Relaxed structures from a DFT study of interstitial O near the interface of SiO2 on Si(001) under 1.5% biaxial tension

They can include metastable forms and reference structures, such as a clean host or a free molecule. Learned potentials proposed many of the starting structures, and made any amorphous part.

A periodic cell (H6O70Si133, charge +1, net moment 1 μB), relaxed in r2SCAN:
209
Lattice="11.0519 0 0 0 11.0519 0 0.5807 0.1501 29.684" pbc="T T T"
O 2.809 8.359 0.188
O 8.417 2.785 0.293
Si 1.643 7.262 0.578
Si 3.95 9.489 0.594
Si 1.293 1.288 0.654
Si 4.449 4.22 0.686
Si 7.555 7.527 0.701
Si 9.256 9.285 0.669
Si 7.309 1.658 0.768
Si 9.554 3.862 0.812
Si 2.848 5.565 1.86
Si 8.415 5.645 1.941
Si 5.65 8.359 1.889
Si 2.842 0.058 1.966
Si 0.049 8.38 1.957
Si 0.055 2.674 2.119
Si 5.725 2.845 2.103
Si 8.405 11.044 2.059
Si 4.278 6.92 3.224
Si 4.27 1.412 3.307
Si 1.496 4.172 3.266
Si 9.837 6.917 3.33
Si 1.453 9.736 3.307
Si 6.935 9.73 3.343
Si 9.768 1.323 3.443
Si 7.07 4.269 3.366
Si 2.877 8.31 4.609
Si 8.382 8.314 4.645
Si 5.606 0.05 4.719
Si 2.875 2.803 4.651
Si 8.408 2.809 4.713
Si 0.147 5.534 4.681
Si 5.621 5.596 4.688
Si 0.116 11.04 4.77
Si 1.511 1.408 6.02
Si 7.017 1.419 6.031
Si 4.265 4.171 6
Si 9.824 4.152 6.031
Si 1.532 6.921 5.993
Si 7.027 6.943 6.02
Si 4.238 9.675 6.003
Si 9.764 9.653 6.037
Si 5.635 2.799 7.372
Si 11.183 2.767 7.396
Si 2.89 5.547 7.377
Si 8.414 5.534 7.354
Si 5.63 8.316 7.374
Si 11.172 8.275 7.358
Si 2.872 11.062 7.367
Si 8.396 11.072 7.382
Si 4.266 1.391 8.683
Si 9.8 1.373 8.732
Si 1.532 4.134 8.714
Si 7.049 4.148 8.704
Si 4.285 6.911 8.726
Si 9.812 6.884 8.696
Si 1.498 9.661 8.693
Si 7.017 9.685 8.717
Si 8.41 8.264 10.023
Si 5.622 11.087 10.05
Si 2.914 2.757 10.072
Si 8.408 2.764 10.078
Si 5.677 5.521 10.067
Si 11.184 5.5 10.051
Si 2.876 8.299 10.063
Si 11.181 11.026 10.07
Si 1.552 1.34 11.392
Si 6.993 1.395 11.409
Si 4.326 4.121 11.413
Si 9.826 4.122 11.412
Si 1.533 6.853 11.38
Si 7.072 6.884 11.405
Si 9.787 9.61 11.37
Si 4.257 9.705 11.39
Si 11.223 2.716 12.714
Si 2.951 5.505 12.739
Si 11.146 8.182 12.701
Si 5.654 8.308 12.667
Si 8.35 10.984 12.66
Si 8.45 5.5 12.787
Si 2.896 11.054 12.822
Si 5.664 2.779 12.852
Si 9.763 1.289 13.911
Si 1.598 4.075 14.048
Si 4.339 6.951 14.04
Si 1.483 9.527 13.996
Si 7.003 9.624 14.061
Si 4.293 1.382 14.225
Si 7.096 4.167 14.2
Si 9.838 6.839 14.168
Si 11.062 10.866 15.219
Si 8.539 2.665 15.384
Si 11.289 5.404 15.425
Si 2.879 8.241 15.386
Si 8.396 8.271 15.42
Si 5.838 5.794 15.459
Si 5.684 10.992 15.493
Si 3.107 2.987 15.564
O 1.081 0.837 15.92
Si 10.315 3.624 16.615
Si 7.397 1.08 16.719
Si 4.279 4.654 16.686
Si 1.826 6.59 16.728
Si 4.131 9.684 16.735
Si 9.542 9.837 16.699
O 2.387 2.59 17.026
Si 7.04 7.173 16.991
Si 0.877 1.976 17.061
O 3.063 5.63 17.235
O 8.496 11.006 17.21
H 3.23 10.625 17.461
O 5.086 3.963 17.91
O 6.811 1.92 17.977
H 9.97 4.009 17.996
O 1.054 7.223 18.007
O 10.14 9.027 17.982
Si 5.571 8.599 18.204
O 0.404 1.203 18.386
O 7.68 4.387 18.411
Si 6.421 3.365 18.608
O 9.67 6.466 18.666
Si 10.738 7.705 18.732
Si 8.106 5.946 18.755
O 6.192 9.907 18.987
O 5.05 7.559 19.357
Si 11.193 1.188 19.989
O 6.021 3.111 20.132
O 11.148 8.182 20.212
O 9.595 1.157 20.301
O 7.707 6.088 20.301
O 4.875 0.739 20.458
O 0.834 2.532 20.538
Si 5.869 10.517 20.477
O 0.75 10.828 20.532
O 3.431 2.895 20.701
Si 4.894 2.284 20.965
Si 4.842 7.743 20.976
O 7.259 11.05 21.067
O 1.859 4.953 21.168
Si 11.1 9.499 21.172
Si 2 3.323 21.342
O 3.311 7.295 21.258
O 5.144 9.311 21.295
Si 8.809 0.233 21.405
O 9.535 9.836 21.416
Si 7.232 5.984 21.851
O 5.849 6.836 21.851
Si 2.569 6.103 22.078
O 7.004 4.472 22.386
O 5.331 2.426 22.512
O 0.791 9.169 22.55
O 8.39 6.62 22.75
O 8.943 0.97 22.815
O 1.827 2.838 22.866
O 3.734 5.328 22.891
O 1.539 6.739 23.137
Si 6.305 3.395 23.385
H 2.227 3.338 23.585
Si 0.779 8.048 23.718
O 10.356 7.627 24.133
O 7.322 2.454 24.21
Si 8.825 7.144 24.225
Si 8.292 1.142 24.29
Si 4.131 5.181 24.444
O 5.436 4.234 24.472
O 7.828 8.323 24.585
O 7.564 10.84 24.732
O 1.515 8.651 25.01
O 2.84 4.388 25.06
O 4.376 6.613 25.135
O 9.55 1.537 25.242
O 8.819 5.833 25.228
H 2.984 10.645 25.567
O 5.729 8.915 25.711
Si 7.301 9.525 25.747
O 0.801 2.852 25.851
Si 2.298 9.486 26.145
Si 4.774 7.756 26.24
Si 10.387 2.325 26.348
Si 2.068 3.734 26.312
Si 9.105 5.251 26.697
O 8.491 8.817 26.66
O 9.567 3.678 26.767
O 3.391 8.447 26.785
O 3.127 2.794 27.086
O 6.982 10.576 27.106
O 5.375 4.251 27.215
O 1.637 4.944 27.29
O 1.231 10.066 27.256
O 10.299 6.127 27.415
O 5.501 6.906 27.445
O 10.683 1.233 27.547
O 5.32 1.559 27.547
O 7.745 5.378 27.573
Si 4.575 2.953 27.766
Si 6.173 5.51 27.873
Si 6.175 0.328 28.163
Si 0.556 5.66 28.23
Si 11.286 10.919 28.196
O 10.135 9.936 28.822
O 1.355 6.862 28.992
H 7.853 7.426 28.956
O 5.138 10.409 28.998
O 7.195 1.042 29.231
H 2.391 2.345 29.319
O 11.093 4.57 29.32
O 4.378 3.269 29.362
O 5.986 5.377 29.506
O 1.014 0.283 29.576

A periodic cell (H6O70Si133, charge +2), relaxed in r2SCAN:
209
Lattice="11.0519 0 0 0 11.0519 0 0.5807 0.1501 29.684" pbc="T T T"
O 2.807 8.373 0.187
O 8.429 2.801 0.312
Si 1.646 7.266 0.59
Si 3.928 9.503 0.647
Si 1.293 1.274 0.684
Si 4.46 4.249 0.656
Si 7.554 7.528 0.736
Si 9.255 9.28 0.706
Si 7.327 1.69 0.832
Si 9.567 3.872 0.852
Si 2.856 5.571 1.85
Si 5.645 8.37 1.905
Si 2.832 0.063 2.009
Si 8.422 5.65 1.968
Si 0.053 8.377 1.966
Si 0.061 2.674 2.14
Si 5.72 2.883 2.103
Si 8.412 11.052 2.076
Si 4.275 6.924 3.235
Si 4.272 1.435 3.317
Si 1.507 4.178 3.271
Si 1.441 9.735 3.336
Si 7.068 4.283 3.389
Si 9.842 6.924 3.351
Si 6.935 9.742 3.358
Si 9.775 1.324 3.469
Si 2.874 8.312 4.619
Si 5.605 0.067 4.726
Si 2.876 2.816 4.663
Si 8.407 2.816 4.722
Si 0.153 5.538 4.689
Si 5.617 5.608 4.702
Si 8.381 8.325 4.657
Si 0.114 11.045 4.794
Si 1.515 1.415 6.031
Si 7.019 1.426 6.043
Si 4.267 4.18 6.014
Si 9.828 4.156 6.038
Si 1.534 6.924 6.006
Si 7.028 6.951 6.03
Si 4.239 9.684 6.006
Si 9.761 9.657 6.056
Si 5.635 2.809 7.382
Si 11.183 2.774 7.404
Si 8.415 5.542 7.359
Si 2.89 5.556 7.39
Si 5.63 8.328 7.38
Si 11.17 8.281 7.368
Si 2.874 11.07 7.374
Si 8.394 11.081 7.394
Si 4.271 1.393 8.69
Si 9.805 1.377 8.739
Si 1.536 4.136 8.722
Si 7.057 4.152 8.71
Si 4.291 6.917 8.731
Si 9.816 6.884 8.703
Si 1.503 9.664 8.698
Si 7.019 9.688 8.724
Si 8.412 8.27 10.027
Si 2.917 2.763 10.079
Si 8.411 2.77 10.083
Si 5.68 5.527 10.071
Si 11.186 5.505 10.057
Si 2.879 8.306 10.068
Si 11.185 11.032 10.076
Si 5.625 11.094 10.056
Si 1.56 1.339 11.397
Si 7 1.395 11.412
Si 4.334 4.121 11.415
Si 9.834 4.122 11.417
Si 1.543 6.852 11.382
Si 7.081 6.885 11.408
Si 9.796 9.61 11.371
Si 4.264 9.705 11.393
Si 11.228 2.72 12.718
Si 2.958 5.505 12.74
Si 11.154 8.185 12.701
Si 5.66 8.31 12.667
Si 8.357 10.987 12.659
Si 8.457 5.503 12.787
Si 2.903 11.057 12.827
Si 5.669 2.78 12.852
Si 9.773 1.285 13.912
Si 4.347 6.95 14.037
Si 1.495 9.523 13.997
Si 1.61 4.073 14.052
Si 7.012 9.625 14.059
Si 4.304 1.382 14.229
Si 7.106 4.163 14.197
Si 9.85 6.838 14.165
Si 11.071 10.863 15.217
Si 8.546 2.664 15.383
Si 11.298 5.404 15.424
Si 5.843 5.788 15.449
Si 2.889 8.239 15.385
Si 8.404 8.269 15.409
Si 5.694 10.991 15.494
Si 3.108 2.979 15.572
O 1.085 0.827 15.932
Si 10.321 3.626 16.612
Si 7.407 1.079 16.721
Si 4.284 4.651 16.686
Si 1.837 6.589 16.727
Si 4.138 9.685 16.734
Si 9.546 9.833 16.698
O 2.387 2.584 17.036
Si 7.046 7.172 16.976
Si 0.874 1.975 17.061
O 3.072 5.629 17.239
O 8.505 11.004 17.213
H 3.244 10.622 17.471
O 5.096 3.963 17.911
O 6.824 1.916 17.986
H 9.978 4.009 17.995
O 1.066 7.222 18.01
O 10.145 9.025 17.984
Si 5.585 8.599 18.193
O 0.377 1.206 18.385
O 7.689 4.386 18.424
Si 6.429 3.362 18.606
Si 8.114 5.95 18.73
O 9.679 6.461 18.66
Si 10.746 7.7 18.723
O 6.201 9.909 18.985
O 5.077 7.56 19.357
Si 11.181 1.19 19.986
O 6.021 3.115 20.133
O 11.147 8.173 20.212
O 9.588 1.168 20.338
O 7.707 6.122 20.279
O 4.868 0.746 20.449
O 0.827 2.533 20.531
Si 5.861 10.526 20.463
O 0.735 10.828 20.528
O 3.426 2.902 20.71
Si 4.889 2.289 20.956
Si 4.853 7.759 20.966
O 1.845 4.96 21.144
O 7.246 11.054 21.081
O 3.327 7.293 21.242
Si 11.091 9.495 21.157
Si 1.988 3.329 21.33
O 5.134 9.328 21.292
Si 8.797 0.22 21.408
O 9.523 9.823 21.411
Si 7.229 5.995 21.813
O 5.873 6.88 21.869
Si 2.577 6.099 22.043
O 6.982 4.493 22.352
O 5.333 2.426 22.509
O 0.774 9.172 22.547
O 8.425 6.577 22.729
O 8.917 0.902 22.856
O 1.794 2.86 22.859
O 3.729 5.307 22.859
O 1.57 6.745 23.123
Si 6.285 3.43 23.358
H 2.208 3.355 23.572
Si 0.825 8.054 23.704
O 7.348 2.541 24.189
Si 8.978 6.911 24.195
O 10.41 7.593 24.16
Si 8.256 1.205 24.286
Si 4.104 5.184 24.417
O 5.425 4.26 24.456
O 7.838 8.011 24.657
O 7.352 10.974 24.744
O 1.543 8.676 24.994
O 2.819 4.4 25.054
O 4.346 6.643 25.071
O 9.004 5.619 25.176
O 9.495 1.496 25.291
O 5.599 9.015 25.593
H 2.983 10.663 25.629
Si 6.997 9.816 25.82
O 0.791 2.821 25.852
O 8.2 8.672 25.936
Si 4.736 7.764 26.184
Si 2.292 9.488 26.168
Si 2.063 3.712 26.305
Si 10.395 2.267 26.377
Si 9.155 5.158 26.72
O 3.384 8.434 26.793
O 9.575 3.592 26.863
O 3.15 2.77 27.043
O 5.356 4.283 27.162
O 1.638 4.905 27.303
O 5.574 6.953 27.329
O 1.22 10.014 27.285
O 6.989 10.528 27.269
O 10.312 6.084 27.425
O 10.697 1.168 27.549
O 5.374 1.583 27.516
O 7.745 5.387 27.479
Si 4.587 2.972 27.735
Si 6.179 5.532 27.813
Si 11.293 10.875 28.239
Si 6.148 0.386 28.277
Si 0.579 5.642 28.257
O 10.122 9.896 28.83
O 1.377 6.861 28.981
H 7.864 7.419 28.988
O 5.091 10.471 29.046
O 7.205 1.081 29.275
H 2.411 2.303 29.33
O 4.403 3.282 29.326
O 11.113 4.572 29.356
O 5.971 5.414 29.437
O 1.012 0.259 29.606

A periodic cell (H6O70Si133, charge -1, net moment 1 μB), relaxed in r2SCAN:
209
Lattice="11.0519 0 0 0 11.0519 0 0.5807 0.1501 29.684" pbc="T T T"
O 2.788 8.412 0.164
O 8.426 2.845 0.274
Si 4.46 4.337 0.61
Si 1.629 7.304 0.571
Si 3.899 9.569 0.611
Si 1.329 1.333 0.701
Si 7.568 7.587 0.7
Si 9.279 9.344 0.668
Si 7.292 1.737 0.756
Si 9.562 3.908 0.815
Si 2.838 5.603 1.828
Si 8.434 5.693 1.941
Si 5.641 8.417 1.859
Si 2.824 0.089 2.038
Si 8.388 0.052 2.021
Si 0.054 8.42 1.955
Si 11.091 2.702 2.126
Si 5.736 2.962 2.062
Si 4.282 6.956 3.211
Si 4.292 1.488 3.296
Si 1.504 4.199 3.262
Si 9.851 6.957 3.341
Si 6.941 9.771 3.329
Si 7.087 4.32 3.385
Si 1.444 9.756 3.356
Si 9.756 1.346 3.452
Si 2.89 8.329 4.617
Si 8.389 8.351 4.64
Si 5.623 0.097 4.703
Si 2.888 2.84 4.652
Si 8.415 2.836 4.716
Si 0.161 5.56 4.681
Si 5.629 5.633 4.687
Si 0.106 11.073 4.784
Si 1.52 1.439 6.029
Si 7.028 1.448 6.047
Si 4.275 4.205 6.015
Si 9.836 4.177 6.04
Si 1.546 6.941 6.012
Si 7.035 6.981 6.028
Si 4.254 9.714 6.004
Si 9.765 9.679 6.059
Si 8.407 0.043 7.399
Si 0.147 2.792 7.407
Si 5.648 2.82 7.381
Si 2.907 5.566 7.394
Si 8.425 5.56 7.358
Si 11.184 8.294 7.367
Si 5.649 8.35 7.383
Si 2.884 11.087 7.37
Si 4.276 1.414 8.705
Si 1.545 4.154 8.742
Si 7.062 4.172 8.721
Si 4.299 6.94 8.743
Si 9.823 6.903 8.716
Si 1.511 9.683 8.709
Si 7.033 9.71 8.748
Si 9.815 1.395 8.752
Si 5.633 0.05 10.072
Si 2.934 2.774 10.097
Si 8.425 2.783 10.095
Si 5.694 5.54 10.083
Si 11.198 5.515 10.073
Si 2.893 8.318 10.08
Si 8.433 8.281 10.051
Si 11.202 11.043 10.088
Si 1.57 1.355 11.423
Si 7.004 1.415 11.431
Si 4.339 4.149 11.448
Si 9.84 4.138 11.445
Si 1.546 6.873 11.408
Si 7.085 6.9 11.435
Si 9.817 9.626 11.406
Si 4.27 9.717 11.425
Si 11.249 2.727 12.742
Si 5.666 8.308 12.705
Si 8.361 10.994 12.674
Si 2.967 5.533 12.777
Si 8.466 5.512 12.819
Si 11.185 8.195 12.751
Si 5.683 2.794 12.88
Si 2.916 11.059 12.857
Si 9.777 1.295 13.924
Si 1.622 4.091 14.088
Si 4.349 6.969 14.11
Si 1.532 9.526 14.072
Si 7.026 9.625 14.086
Si 7.108 4.183 14.241
Si 9.854 6.851 14.204
Si 4.315 1.389 14.259
Si 11.075 10.869 15.236
Si 8.571 2.673 15.399
Si 11.315 5.422 15.464
Si 5.838 5.79 15.525
Si 2.958 8.287 15.519
Si 8.408 8.273 15.46
Si 5.722 10.997 15.515
Si 3.146 2.996 15.603
O 1.097 0.887 15.866
Si 10.336 3.629 16.648
Si 7.43 1.087 16.718
Si 9.559 9.839 16.732
Si 4.295 4.645 16.778
Si 1.849 6.603 16.788
Si 4.259 9.737 16.899
Si 7.024 7.192 17.03
Si 0.9 1.97 17.059
O 2.409 2.581 17.055
O 8.508 11.005 17.241
O 3.05 5.602 17.291
H 3.314 10.716 17.511
O 6.787 1.926 17.937
O 5.061 3.963 18.037
H 9.938 3.985 18.023
O 10.141 8.998 18.008
O 1.045 7.2 18.069
O 0.455 1.11 18.34
Si 5.626 8.563 18.437
O 7.631 4.351 18.576
O 9.647 6.397 18.619
Si 6.384 3.293 18.705
Si 10.693 7.646 18.747
Si 8.066 5.932 18.758
O 4.867 7.354 19.249
O 6.346 9.521 19.519
Si 11.245 1.014 19.937
O 6.005 2.861 20.189
O 9.667 1.084 20.251
O 7.695 6.248 20.29
O 10.991 8.049 20.274
O 0.755 10.623 20.428
O 0.927 2.275 20.578
O 3.493 2.705 20.821
O 7.305 0.154 20.933
Si 4.549 7.567 20.855
O 4.902 0.476 20.986
Si 4.948 2.066 21.146
O 3.067 6.947 21.064
Si 5.925 10.201 21.095
O 4.582 9.116 21.194
Si 11.058 9.396 21.188
O 1.71 4.647 21.293
Si 8.809 0.253 21.372
Si 2.04 3.046 21.44
O 9.546 9.85 21.526
O 5.639 6.736 21.747
Si 7.096 6.049 21.779
Si 2.444 5.862 22.067
O 7.005 4.503 22.254
O 0.828 9.054 22.528
O 6.479 9.63 22.627
O 5.369 2.461 22.665
O 8.981 1.034 22.782
O 8.138 6.731 22.79
O 3.67 5.162 22.855
O 1.874 2.525 22.96
O 1.511 6.589 23.166
Si 6.363 3.515 23.369
H 2.325 3.007 23.659
Si 0.783 7.935 23.69
O 10.331 7.524 24.021
Si 8.285 1.273 24.214
O 7.475 2.686 24.194
Si 8.779 7.195 24.186
Si 6.816 9.575 24.202
O 5.539 4.422 24.441
Si 4.106 5.163 24.399
O 8.014 8.538 24.614
O 7.322 11.084 24.608
O 4.184 6.652 25
O 1.447 8.53 25.032
O 5.545 8.945 25.043
O 2.91 4.285 25.081
O 9.523 1.504 25.249
O 8.715 5.952 25.257
H 2.798 10.671 25.282
O 0.799 2.848 25.848
Si 4.767 7.856 25.942
Si 2.263 9.524 26.02
Si 10.37 2.332 26.324
Si 2.071 3.719 26.332
O 3.495 8.625 26.631
O 9.552 3.712 26.682
Si 9.063 5.274 26.682
O 5.282 4.341 27.124
O 5.636 7.025 27.076
O 3.098 2.798 27.17
O 1.6 4.981 27.228
O 1.252 10.124 27.172
O 6.903 10.329 27.325
O 5.391 1.613 27.43
O 10.263 6.146 27.404
O 10.673 1.262 27.536
O 7.701 5.361 27.56
Si 4.611 2.974 27.722
Si 6.113 5.616 27.722
Si 6.166 0.342 28.164
Si 11.596 5.688 28.21
Si 11.339 10.966 28.169
O 10.225 9.953 28.811
O 1.349 6.892 28.964
H 7.889 7.439 28.961
O 4.98 10.663 29.099
O 7.144 1.181 29.215
O 4.51 3.288 29.324
O 11.1 4.592 29.299
O 5.815 5.592 29.346
O 1.121 0.366 29.493
H 2.517 2.452 29.479

A periodic cell (H6O70Si133), relaxed in r2SCAN:
209
Lattice="11.0519 0 0 0 11.0519 0 0.5807 0.1501 29.684" pbc="T T T"
O 2.883 8.315 0.179
O 8.482 2.743 0.261
Si 1.73 7.212 0.633
Si 4.004 9.452 0.642
Si 1.339 1.273 0.701
Si 4.471 4.175 0.674
Si 7.615 7.5 0.739
Si 9.333 9.242 0.697
Si 7.382 1.614 0.776
Si 9.611 3.8 0.863
Si 2.889 5.5 1.867
Si 8.478 5.599 1.934
Si 5.7 8.326 1.905
Si 2.885 0.019 1.972
Si 0.117 8.331 1.951
Si 8.45 11.004 2.044
Si 5.785 2.818 2.055
Si 0.074 2.614 2.168
Si 4.323 6.872 3.239
Si 4.313 1.401 3.298
Si 1.526 4.13 3.291
Si 9.882 6.887 3.336
Si 1.491 9.704 3.33
Si 7.112 4.235 3.368
Si 6.977 9.707 3.355
Si 9.79 1.263 3.487
Si 2.92 2.773 4.647
Si 2.918 8.273 4.593
Si 8.424 8.286 4.635
Si 5.643 0.032 4.704
Si 8.438 2.772 4.703
Si 0.18 5.504 4.682
Si 5.667 5.552 4.681
Si 0.157 11 4.778
Si 1.539 1.391 6.026
Si 7.035 1.409 6.037
Si 9.841 4.132 6.03
Si 4.29 4.154 6.01
Si 1.558 6.905 5.996
Si 7.053 6.928 6.017
Si 9.788 9.629 6.049
Si 4.26 9.662 5.994
Si 8.437 5.52 7.341
Si 0.156 2.754 7.382
Si 5.66 2.782 7.366
Si 2.917 5.532 7.365
Si 0.145 8.256 7.351
Si 5.657 8.307 7.353
Si 2.898 11.045 7.354
Si 8.42 11.057 7.368
Si 4.274 1.391 8.681
Si 9.807 1.377 8.726
Si 1.537 4.139 8.709
Si 7.057 4.153 8.703
Si 4.292 6.922 8.718
Si 9.821 6.881 8.693
Si 1.506 9.662 8.691
Si 7.022 9.691 8.71
Si 2.923 2.761 10.05
Si 5.686 5.534 10.048
Si 11.194 5.501 10.04
Si 8.418 8.27 10
Si 5.633 11.091 10.038
Si 8.419 2.771 10.066
Si 2.886 8.304 10.052
Si 11.191 11.032 10.052
Si 1.543 1.368 11.379
Si 6.987 1.418 11.404
Si 9.819 4.145 11.411
Si 4.312 4.152 11.394
Si 1.519 6.876 11.378
Si 7.066 6.911 11.395
Si 9.777 9.632 11.352
Si 4.249 9.729 11.385
Si 8.351 11.008 12.642
Si 11.224 2.741 12.699
Si 2.942 5.528 12.726
Si 11.125 8.207 12.686
Si 5.653 8.337 12.652
Si 5.652 2.821 12.824
Si 8.443 5.53 12.774
Si 2.887 11.082 12.802
Si 9.751 1.329 13.895
Si 1.573 4.116 14.049
Si 4.322 6.992 14.021
Si 1.441 9.576 13.974
Si 6.991 9.667 14.05
Si 4.264 1.448 14.199
Si 7.072 4.214 14.185
Si 9.805 6.884 14.171
Si 11.028 10.905 15.214
Si 8.521 2.709 15.35
Si 2.844 8.285 15.343
Si 11.264 5.451 15.421
Si 8.36 8.314 15.438
Si 5.681 11.08 15.443
Si 5.806 5.832 15.455
Si 3.072 3.024 15.567
O 1.039 0.86 15.956
Si 10.278 3.668 16.607
Si 4.081 9.8 16.619
Si 7.384 1.153 16.701
Si 4.24 4.701 16.669
Si 1.801 6.647 16.712
Si 9.504 9.891 16.696
O 2.349 2.624 17.039
Si 6.966 7.241 17.01
Si 0.835 2.017 17.071
O 3.026 5.678 17.233
O 8.455 11.06 17.225
H 3.188 10.727 17.372
O 5.052 4.042 17.922
O 6.822 2.023 17.966
H 9.871 4.047 17.977
O 1.034 7.29 18.003
O 10.114 9.104 18.003
Si 5.431 8.695 18.107
O 0.37 1.252 18.418
Si 6.375 3.436 18.62
O 7.611 4.505 18.593
O 9.643 6.527 18.642
Si 10.713 7.763 18.713
Si 8.069 6.074 18.805
O 6.059 9.943 19
O 4.682 7.701 19.186
Si 11.093 1.197 19.997
O 5.923 3.111 20.124
O 11.099 8.195 20.225
O 9.48 1.159 20.274
O 7.803 6.348 20.395
Si 5.73 10.508 20.492
O 4.75 0.748 20.557
O 0.713 2.524 20.618
O 0.629 10.84 20.578
O 3.329 2.934 20.763
Si 4.544 7.761 20.8
Si 4.802 2.32 20.98
O 7.122 11.037 21.106
O 1.672 4.953 21.242
O 3.032 7.345 21.208
Si 10.971 9.498 21.181
O 5.003 9.261 21.27
Si 8.688 0.224 21.358
Si 1.88 3.325 21.398
O 9.395 9.824 21.358
O 5.474 6.629 21.477
Si 6.976 6.144 21.765
Si 2.393 6.137 22.092
O 7.053 4.631 22.352
O 5.314 2.546 22.504
O 0.566 9.197 22.619
O 8.867 0.943 22.787
O 1.739 2.829 22.924
O 3.584 5.375 22.881
O 7.382 7.266 22.924
O 8.83 7.298 23.142
O 1.428 6.806 23.205
Si 6.31 3.535 23.319
H 2.172 3.323 23.629
Si 0.896 8.2 23.835
O 7.346 2.597 24.139
Si 8.246 1.247 24.236
O 5.439 4.379 24.393
Si 4.055 5.203 24.406
O 7.378 10.99 24.702
Si 9.123 7.441 24.767
O 10.673 7.85 24.758
O 1.937 8.939 24.814
O 2.853 4.322 25.063
O 4.245 6.649 25.089
O 9.501 1.542 25.218
O 8.915 5.977 25.437
O 8.285 8.607 25.514
O 5.724 8.882 25.452
Si 7.108 9.717 25.685
O 0.846 2.753 25.858
H 3.224 10.837 25.85
Si 4.795 7.738 26.158
Si 2.48 9.619 26.182
Si 10.41 2.269 26.337
Si 2.113 3.642 26.331
O 9.631 3.647 26.752
Si 9.177 5.209 26.842
O 3.521 8.512 26.814
O 3.213 2.703 27.051
O 5.427 4.194 27.145
O 5.66 6.878 27.244
O 1.26 10.043 27.186
O 7.046 10.368 27.173
O 1.664 4.852 27.291
O 10.656 1.136 27.487
O 5.452 1.478 27.463
O 10.356 6.065 27.581
Si 4.671 2.871 27.727
O 7.784 5.274 27.651
Si 6.194 5.463 27.836
Si 6.25 0.268 28.209
Si 11.336 10.877 28.192
Si 0.659 5.567 28.327
O 10.215 9.863 28.808
O 1.484 6.775 29.012
H 7.895 7.407 28.992
O 5.202 10.377 29.014
O 7.329 0.987 29.17
O 4.507 3.172 29.312
H 2.461 2.378 29.417
O 11.219 4.445 29.374
O 5.883 5.413 29.432
O 1.095 0.307 29.504
